Task: estimate the PBEsol with a finer k-mesh on r²SCAN+rVV10 geometries result for a short-circuited IrO2(101)/AlN(0001)/IrO2(101) capacitor with a wurtzite film and O-terminated electrodes (8 cation planes thick, rutile IrO2 strained to fit the film, single domain, polarized from bottom to top, with one N vacancy in the outermost layer at the top interface, one per 50 Å², neutral cell) (remark: not checked against measurements; an electrode reconstructed).
Answer: vacancy formation energy (relative to N2 at 0 K, uncorrected) 3.19 eV

Q: What does r²SCAN+rVV10 give for a zero-bias junction of FE Hf0.5Zr0.5O2(001) (Pca2_1) with Ti-terminated TiN(111) on both sides (8 cation planes thick, ordered alloy, at +1% biaxial strain, rock-salt TiN strained to fit the film, abrupt single-domain model, polarization counted from cubic fluorite, planes counted from the interface that the polarization points away from) (remark: not checked against measurements)?
A: The density of states at the Fermi level in cation plane 1 is 0.21 per eV per cation, the density of states at the Fermi level in cation plane 2 is 0.014 per eV per cation, the density of states at the Fermi level in cation plane 3 is 0.0017 per eV per cation, the density of states at the Fermi level in cation plane 4 is 0.00028 per eV per cation, the density of states at the Fermi level in cation plane 5 is 0.00073 per eV per cation and the density of states at the Fermi level in cation plane 6 is 0.0084 per eV per cation.

Task: estimate the rev-vdW-DF2 result for the reaction Ta((CH3)3CN)(N(CH3)2)2(NH)* + H* → Ta((CH3)3CN)(N(CH3)2)(NH)* + HN(CH3)2* on N-terminated ε-TaN(10-11) (remark: this method puts whole depositions too far uphill).
Answer: reaction energy (each species adsorbed separately) -0.42 eV

Q: What does PBEsol on r²SCAN geometries give for vacancy-mediated migration of scandium in HfC (hafnium(IV) carbide) (Fm-3m) (Hf sublattice, paired with V_Hf, rich limits at the elemental references or the onset of spontaneous vacancy formation, other compounds not considered) (remark: the same calculation in r2SCAN missed its lab check; a lower path may be missing; diffusion in real samples may be far faster)?
A: The activation energy of diffusion with equilibrium vacancies (Hf-rich) is 13.24 eV and the activation energy of diffusion with equilibrium vacancies (C-rich) is 12.02 eV.

Task: estimate the PBEsol on r²SCAN geometries result for La on Ti's site (0.5 Å outside the electrode's outer plane; nearest its centre are La at 0.0 Å, O at 2.4 Å and C at 2.6 Å) in a stack of monoclinic HfO2(001) slab confined between the (001) faces of two Ti3AlC electrodes (remark: atoms' shifts narrowly missed their lab check; one small model of the interface; atoms move off their sites; the stack's own moments are left out).
Answer: initial-state Hf 4f binding-energy shift caused by the defect (one atom 3.7 Å from the defect's centre) -0.44 eV, initial-state O 1s binding-energy shift caused by the defect (one atom 3.8 Å from the defect's centre) 0.08 eV and initial-state Ti 2p binding-energy shift caused by the defect (one atom 3.9 Å from the defect's centre) 0.00 eV

Q: What does PBEsol on HSE06 geometries give for F_O–V_O in hexagonal lanthanum sesquioxide (P-3m1) (charge -2, spin 3/2, on the O site with 6 La at a mean 2.73 Å and the O site with 4 La at a mean 2.39 Å, about Cs symmetry, nucleus: La with 6 O at 2.31 to 2.73 Å and 1 F at 2.96 Å, 3.83 Å from the atom with the most spin) (remark: the ground state is unsure)?
A: The net spin on the atom (in its Voronoi cell) is 0.151 electrons.

Q: What does DD-r²SCAN give for La_Hf–Li_i in baddeleyite-type hafnium(IV) oxide (lowest-energy configuration for each charge state) (remark: the supercell may bias an open shell's anisotropy; not checked against measurements)?
A: The lowest principal value of the elastic dipole (positive if it expands the crystal) (charge +2, Fermi level at the valence band top) is 12.1 eV, the middle principal value of the elastic dipole (positive if it expands the crystal) (charge +2, Fermi level at the valence band top) is 19.4 eV and the highest principal value of the elastic dipole (positive if it expands the crystal) (charge +2, Fermi level at the valence band top) is 31.5 eV.

Task: estimate the r²SCAN+rVV10 result for the etch step (*NH)SiF2(CH3) + HF(g) + H2O(g) → *NH2 + H2O(g) + SiF3(CH3)(g) (HF breaking the last Si-N back bond, with H2O as the proton's relay) on α-cristobalite SiO2(101) with 4.9 single silanols per nm² (1.63 nm² cell).
Answer: zero-point correction to the activation barrier (from the adsorbed state) 0.00 eV, zero-point correction to the transition-state energy (relative to the separated reactants) 0.19 eV, zero-point correction to the co-adsorption energy of both molecules before reaction 0.19 eV and zero-point correction to the reaction energy (from the separated reactants to the separated products) 0.07 eV

Task: estimate the HSE06 hybrid DFT result for migration of the bromine interstitial in zinc blende gallium monophosphide (F-43m) (path: the lowest for long-range travel, charge +1) (remark: not checked against measurements).
Answer: lowest principal value of the saddle's elastic dipole less the ground state's orientation average (positive if it expands the crystal) -1.4 eV, middle principal value of the saddle's elastic dipole less the ground state's orientation average (positive if it expands the crystal) 0.6 eV and highest principal value of the saddle's elastic dipole less the ground state's orientation average (positive if it expands the crystal) 8.1 eV

Q: What does r²SCAN+rVV10 give for Ce-doped wurtzite ZnO with Ce on 2.08% of cation sites and charge-compensating vacancies on 2.08% of cation sites (unstressed single-domain crystal, disorder represented by a single Zn46CeO48 quasirandom cell) (remark: this method missed its lab check)?
A: The piezoelectric constant d33 is 12.6 pm/V, the piezoelectric constant d31 is -5.9 pm/V, the piezoelectric constant d15 is -11.2 pm/V and the piezoelectric constant d33,f of a clamped film (along c) is 6.73 pm/V.

Q: What does r2SCAN meta-GGA give for C substituting for Si at the coincidence interface of C54 TiSi2(001) with Ta-terminated WC-type TaN(0001) (substituting at Si site lying 0.3 Å from the interface plane, 1 solute per 1.38 nm² of interface area, 7:19 surface unit-cell matching, 4.2° relative rotation, TaN strains -1.2% and -1.8%, a ≤ b ≤ c axis order) (remark: not checked against measurements; an idealized interface, with no sites tried inside the TaN; the host has moments that may be an artifact)?
A: The segregation energy from its most stable form, off the lattice sites beside an empty Si site, in bulk TiSi2 (negative if bound) is -1.57 eV.

Task: estimate the r²SCAN+rVV10 result for a zero-bias MIM junction of FE ZrO2(001) (Pca2_1) with Mo(110) on both sides (8 cation planes thick, electrodes of bcc molybdenum strained to match the film, sharp single-domain model, polarization counted from cubic fluorite, 1/2 O removed and 1/2 N added for every outermost cation at the top interface, polarized toward the top interface) (remark: not checked against measurements).
Answer: out-of-plane electric field in the film (negative if it opposes the polarization) -4.1 MV/cm

Task: estimate the HSE06 hybrid DFT result for Ga_Hf–H_i in ordered Hf0.5Zr0.5O2 (Pc) (polar orthorhombic phase, Hf and Zr in alternate (001) planes, charge -1, spin 1/2, about C1 symmetry, nucleus: Zr with 7 O at 2.03 to 2.28 Å, 3.28 Å from the atom with the most spin) (remark: this charge is never the stable one; the isotropic part is numerically unsure by about 3 MHz; the isotropic part lacks core polarization).
Answer: principal ⁹¹Zr hyperfine value (smallest in size) -2.04 MHz, principal ⁹¹Zr hyperfine value (middle in size) -2.54 MHz and principal ⁹¹Zr hyperfine value (largest in size) -3.68 MHz

Q: What does HSE06 hybrid DFT give for Ru_i in 4H-carborundum (P6_3mc) (4H polytype, charge +1, spin 1/2, about Cs symmetry, nucleus: Si with 4 C at 1.78 to 2.02 Å and 1 Ru at 2.14 Å, 2.14 Å from the atom with the most spin)?
A: The net spin on the atom (in its Voronoi cell) is 0.033 electrons, the net s spin on the atom (in its PAW sphere) is 0.001 electrons, the net p spin on the atom (in its PAW sphere) is 0.018 electrons and the net d spin on the atom (in its PAW sphere) is -0.001 electrons.

Q: What does a mean-field microkinetic model on RPBE//rev-vdW-DF2 (worse than guessing on published processes) give for thermal ALD of Ru on Ru(0001) from Ru(C6H6)(tmm), then CH3CH2OH (doses: 10 Pa for 2 s then 100 Pa for 10 s, with 5 s purges, tmm: trimethylenemethane) (remark: this model missed its lab check; the model has no sink for the precursor's carbon, so any that stays limits growth; no growth of Ru, with solid C favoured; that may be false, as this functional puts deposition too far uphill)?
A: The net Ru growth per cycle (400 °C) is 0.00 atoms/nm².

Task: estimate the r²SCAN+rVV10 on rev-vdW-DF2 geometries result for an ordered monolayer of the thiol C11H22S (R-SH → RS* + H*, R = undec-10-enyl, H* on a surface anion) on bare rutile TiO2(110) (remark: not checked against measurements; sensitive to the slab's thickness; a small difference, which magnifies errors; at one density or more, protons moved, so the layer isn't quite the equation's product).
Answer: reaction energy per added molecule (on going from 2.61 to 3.49 per nm², negative if favourable) -1.6 eV

Q: What does HSE06 hybrid DFT give for a Si dangling bond (backed by two Si and one Ge, a centre of the Pb family) with added F near the interface of SiO2 on Si0.75Ge0.25(001) pseudomorphic to Si (in the Si0.75Ge0.25, 0.9 Å away from interface 1) (remark: one site in one model; shallow levels aren't counted; a lower structure may be missing)?
A: The stable charge across the gap of Si0.75Ge0.25 is 0.00 e.

Task: estimate the ωB97M-V/SMD//B3LYP-D4 result for the transition state in the aqueous oxidation of the Si-H bond of Si(SiH3)3-H (a cluster model of silicon) by HO2⁻ (6 further explicit waters, etchant at 1 mol/L, one-step oxidation; at this point: Si-O forms, H-O forms, Si-H breaks and O-O breaks) (remark: probably too high, as this functional overestimates saddles with a long O-O bond).
Answer: Si-H Wiberg bond order (bond to the leaving group) 0.60, intrinsic atomic orbital charge on the central Si 0.34 e, intrinsic atomic orbital charge on the leaving H -0.07 e and Si-O Wiberg bond order (forming bond) 0.45

Task: estimate the r²SCAN+rVV10 on rev-vdW-DF2 geometries result for an ordered monolayer of the carboxylic acid C7H6O2 (R-COOH → RCOO* + H*, R = phenyl, H* on a surface anion) on pristine m-ZrO2(001) (remark: this kind of calculation missed its lab check; at one density or more, includes a rearrangement of the surface).
Answer: packing density with the lowest energy per molecule (out of 2.48 and 3.73) 2.48 molecules/nm²

Task: estimate the r²SCAN+rVV10 result for the reaction Zr-O + HCl → Zr-Cl + H-O of one molecule with one Zr-O bond in amorphous phase of Zr2Al2O7 (attack at Zr in 7-fold O coordination, breaking a typical 2.18 Å bond to O, which has 1 Al and 3 Zr nearest neighbors and bond angles of 99°, 99° and 131° with that bond) (remark: a learned potential made the glass; other bonds change too; the molecule falls apart with no barrier; the attacked bond doesn't fully break; includes a lasting rearrangement of the glass).
Answer: zero-point correction to the reaction energy (from the free gas and the empty glass) 0.19 eV

Task: estimate the PBE0-D3(BJ)//ωB97X-D3(BJ) result for the reactant complex of the gas-phase abstraction Nb((CH3)3CN)(N(CH3)2)3 + OH → Nb((CH3)3CN)(CH3NCH2)(N(CH3)2)2 + H2O (multiplicity = 2) (remark: not checked against measurements).
Answer: enthalpy at 298 K relative to the separated reactants -200.6 kJ/mol

Q: What does TASK give for V_O near the Al2O3/In0.5Ga0.5As(110) interface (0.3 Å into the amorphous Al2O3 from interface 1, the upper (110) face of In0.5Ga0.5As against Al2O3, at a site bonded to 2 Al + 1 Ga) (remark: one site in one model; shallow levels aren't counted; includes a wider rearrangement of the stack)?
A: The stable charge across the gap of In0.5Ga0.5As is 0.00 e.

Q: What does PBEsol on rescaled r²SCAN geometries (VASP) give for interstitial C at the coherent twin boundary on (111) in Au (Fm-3m) (relative to its lowest site in the bulk) (remark: not checked against measurements)?
A: The site energy (1.8 Å from the fault's middle, beside 4 Au) is -0.094 eV.

Q: What does r²SCAN with spin–orbit coupling give for OsHfP (P-62m) (remark: not checked against measurements; the lattice has imaginary phonons at 295 K in one or more functionals)?
A: The Fermi surface area summed over both spins is 16.2 Å⁻², the mean Fermi velocity is 3.53 ×10⁵ m/s and the density of states at the Fermi level is 0.527 states/(eV atom).

Q: What does LC-ωPBE-D3(BJ)/SMD//B3LYP-D4 with no outer waters give for the aqueous equilibrium [Ge(OH)5]⁻ + C6H5NO2 ⇌ [Ge(C6H4NO2)(OH)4]⁻ + H2O (ligand, in any protonation state: picolinate) (remark: not checked against measurements, and ωB97M-V/SMD's mean absolute error on binding constants is 9.3 log units)?
A: The log10 of the equilibrium constant at 25 °C is 4.6.

Task: estimate the r²SCAN+rVV10 result for layered hexagonal GaN co-doped with 8.33 cat% Mg and 8.33 cat% Zr, held flat (in-plane lattice fixed to that of wurtzite (0001) at +2% biaxial strain, one Ga40Mg4Zr4N48 special quasirandom structure).
Answer: effective coordination number of Ga 3.3, mean bond length of Ga 1.904 Å, effective coordination number of Mg 3.9, mean bond length of Mg 2.043 Å, effective coordination number of Zr 4.1 and mean bond length of Zr 2.062 Å

Q: What does HISS give for C_O–V_O in β-gallium sesquioxide (4-fold Ga-coordinated O site (mean distance 2.01 Å) and 3-fold Ga-coordinated O site (mean distance 1.87 Å), total magnetic moment 0 μB for q = +2 and 1 μB for q = +1, metastable configuration for q = +1) (remark: one charge is never the lowest (negative U); one vibration describes it poorly; from an extrapolated curve; such values missed their lab check)?
A: The Huang Rhys factor (charge +1, from the geometry of charge +2) is 69.

Task: estimate the TASK result for a silicon vacancy close to the Si(001)/Al2O3 interface (0.4 Å into the Si from interface 2, the lower (001) face of Si against Al2O3, at a site bonded to 2 O + 2 Si) (remark: one site in one model; shallow levels aren't counted; includes a wider rearrangement of the stack).
Answer: stable charge with the Fermi level at the VBM of Si 0.00 e and stable charge with the Fermi level at the CBM of Si -2 e

Q: What does r2SCAN meta-GGA give for migration of the antimony interstitial in W2C (tungsten hemicarbide) (P-31m) (remark: not checked against measurements; a lower, disordered structure isn't counted)?
A: The migration barrier (within the (001) plane) is 0.83 eV, the upper bound on the migration barrier (in all three dimensions) is 2.95 eV and the solution energy at the highest saddle (against bulk Sb) is 9.37 eV.

Q: What does RPBE on r²SCAN geometries give for In_Si in Pd2Si (dipalladium silicide) (P-62m) (most stable of the symmetry-inequivalent sites, chemical-potential limits from the pure elements or the onset of spontaneous vacancies, other compounds neglected) (remark: not checked against measurements)?
A: The solution energy (Pd-rich, In from bulk In) is -1.40 eV and the solution energy (Si-rich, In from bulk In) is 0.58 eV.

Task: estimate the r2SCAN meta-GGA result for Ni_Li in ferroelectric lithium metatantalate.
Answer: Bader charge of the Ni atom (defect charge +3) 1.57 e, Bader charge of the Ni atom (defect charge +2) 1.46 e, Bader charge of the Ni atom (defect charge +1) 1.31 e and Bader charge of the Ni atom (defect charge -1) 0.49 e

Q: What does r2SCAN meta-GGA give for an additional La atom in carbon-doped oxide (SiCOH) with one methyl per Si atom (total charge +1, sample mean over the set of cells) (remark: not checked against measurements; the glass is a bond-switching model; a saddle is unconfirmed; a lower path may be missing; charge or spin leaves the guest in some cells)?
A: The barrier to migrate 10 Å from its lowest site is 3.34 eV.